crystal	space group	theory	result
La2PtIn3	P63/mmc	r2SCAN	single-crystal elastic constant C11 126 GPa; single-crystal elastic constant C12 50.4 GPa; single-crystal elastic constant C13 53.6 GPa; single-crystal elastic constant C33 134 GPa; single-crystal elastic constant C44 40.9 GPa
Co2HfIn	Fm-3m	r2SCAN	single-crystal elastic constant C11 245 GPa; single-crystal elastic constant C12 96.3 GPa; single-crystal elastic constant C44 107 GPa
Co2PdP	Cmcm	r2SCAN	single-crystal elastic constant C11 269 GPa; single-crystal elastic constant C12 130 GPa; single-crystal elastic constant C13 178 GPa; single-crystal elastic constant C22 253 GPa; single-crystal elastic constant C23 172 GPa; single-crystal elastic constant C33 302 GPa
C6H12MnN8O2	C2/c	r2SCAN+rVV10	single-crystal elastic constant C44 5.5 GPa; single-crystal elastic constant C55 11.7 GPa; single-crystal elastic constant C66 3.2 GPa; single-crystal elastic constant C15 7.7 GPa; single-crystal elastic constant C25 5.1 GPa; single-crystal elastic constant C35 1.9 GPa
Co4NiPt5	P4/mmm	r2SCAN	single-crystal elastic constant C11 448 GPa; single-crystal elastic constant C12 88.9 GPa; single-crystal elastic constant C13 165 GPa; single-crystal elastic constant C33 316 GPa; single-crystal elastic constant C44 122 GPa; single-crystal elastic constant C66 40.7 GPa
SrYAuSi3	Fmmm	r2SCAN	single-crystal elastic constant C11 205 GPa; single-crystal elastic constant C12 38.8 GPa; single-crystal elastic constant C13 66.2 GPa; single-crystal elastic constant C22 118 GPa; single-crystal elastic constant C23 42.2 GPa; single-crystal elastic constant C33 199 GPa
TaMnRh6	P4/mmm	r2SCAN	single-crystal elastic constant C11 455 GPa; single-crystal elastic constant C12 102 GPa; single-crystal elastic constant C13 190 GPa; single-crystal elastic constant C33 376 GPa; single-crystal elastic constant C44 176 GPa; single-crystal elastic constant C66 91.8 GPa
Al4SnTe7	Pmn21	r2SCAN+rVV10	single-crystal elastic constant C11 42.8 GPa; single-crystal elastic constant C12 14.9 GPa; single-crystal elastic constant C13 6.8 GPa; single-crystal elastic constant C22 41.2 GPa; single-crystal elastic constant C23 4.5 GPa; single-crystal elastic constant C33 56.6 GPa